First-principles data

According to r2SCAN+rVV10 with HSE06 band edges, N on S's site in MgCd4S5 (I-4) (site 8g at 0.1 0.81 0.76, in the growth that favours it most) (remark: further charges may be stable) has a formation energy with the Fermi level at midgap of 2.82 eV.

According to DFT-HSE06, the (11-1) surface of LaCuTeS (P21/c) (ending in Te over Cu, from the bulk band edges) has a valence band maximum below the vacuum level of 5.10 eV.

According to r2SCAN+U, the (010) surface of Y2FeCrO6 (P21/c) (ending in 2 O over Y, from the bulk band edges) has a valence band maximum below the vacuum level of 5.58 eV.

According to DFT-HSE06, aluminum on the lithium site in spodumene (LiAlSi₂O₆) has a transition level (2−/4−) above Ev of 7.05 eV and a transition level (2−/4−) below Ec of 0.49 eV.

According to r2SCAN with HSE06 band edges, a magnesium atom occupying an aluminum lattice site in GaAl₄P₅ (No. 44) (Wyckoff position 4d (0, 0.2, 0.0)) has an acceptor level (0/1−) above Ev of 0.07 eV and an acceptor level (0/1−) below Ec of 2.20 eV.

According to r2SCAN+U, an α-sodium ferrite(101̄4) slab (O termination above NaFe, from the bulk band edges) has a CBM depth below vacuum of 2.87 eV.

At the DFT-HSE06 level, a Cd₃Tl₂Sb₃(201̄) slab (No. 12) (Tl termination above Cd, from the bulk band edges) shows a valence band maximum below the vacuum level of 4.23 eV.

At the r2SCAN with HSE06 band edges level, Er vacancy in NaErO2 (C2/c) (site 4e at 0 0.31 0.25) (remark: further charges may be stable) shows a non-4f unpaired-electron count for net charge +2 of 1, a non-4f unpaired-electron count for net charge +1 of 0.00, a non-4f unpaired-electron count for net charge -2 of 1 and a non-4f unpaired-electron count for net charge -3 of 0.00.

At the DFT-r2SCAN level, the (111) surface of V2MoFe (Fm-3m) (ending in Mo over V and, on the other side, ending in V over Fe) shows a γ_avg of 3.02 J m⁻² and an average of the principal surface stresses (mean of both faces, tension positive) of 1.7 N/m.

At the r2SCAN+rVV10 with HSE06 band edges level, the cadmium vacancy in CdAlSbTe (No. 160) (remark: further charges may be stable) shows a zero-phonon line (ZPL) for electron capture at q = -1 of 0.98 eV, an E_rel (e⁻ capture at q = -1) of 0.43 eV, a mean phonon energy of the q → q − 1 electron-capture transition with q = -1 of 21 meV, a lower limit of the Huang-Rhys parameter for electron capture at q = -1 of 21.1, a classical activation energy for non-radiative electron capture by a centre of charge -1 of 0.17 eV and an Eem (radiative e⁻ capture, initial charge -1) of 0.54 eV.

According to DFT-HSE06, a Mo₂SeS₃(0001) slab (No. 187) (S termination above Mo, S, S, Mo, S and Se, from the bulk band edges) has a CBM depth below vacuum of 4.42 eV.

At the r2SCAN+rVV10 with HSE06 band edges level, a cobalt atom occupying an indium lattice site in AgCdInSe₃ (No. 8) (Δμ at the growth limit of lowest defect ΔHf) shows a defect formation energy ΔHD,q (q = 0, EF = EV) of 0.95 eV and a defect formation energy ΔHD,q (q = -1, EF = EV) of 1.13 eV.

According to DFT-r2SCAN, Ti₂Ni₉Rh (No. 123) has a ΔEf of -0.26 eV/atom.

According to DFT-r2SCAN, an α-silver gallium oxide(112̄0) slab (No. 166) (AgGaO₂ termination above AgGaO₂) has an outward shift δz of outer Ag atoms with respect to mid-slab of 0.01 angstrom, an outward shift δz of outer Ga atoms with respect to mid-slab of -0.21 angstrom and an outward shift δz of outer O atoms with respect to mid-slab of 0.04 angstrom.

According to r2SCAN+rVV10 with HSE06 band edges, N on S's site in BaZnSnS4 (Fdd2) (site 16b at 0.03 0.38 0.63) has a luminescence band width at 300 K for capture of an electron by the defect with charge 0 of 0.45 eV.

According to DFT-HSE06, the (01-12) surface of ZnCrF6 (R-3) (ending in F over 2 F, from the bulk band edges) has a valence band maximum below the vacuum level of 10.55 eV.